{"compound": "a free-standing (011) film of 8 cation layers cut from polar orthorhombic (Pca21) Hf0.5Zr0.5O2", "system": "polar axis c, Hf and Zr in alternate planes, 1×2 cell, with 3 × (OH⁻ added on the positive face and H⁺ added on the negative face) per 75 Å² cell", "method": "r²SCAN+rVV10", "remark": "not checked against measurements; it may have no barrier to the lower form; only metastable", "mean cation q_Bader (cation layer 2 from the +P face) [e]": 2.67}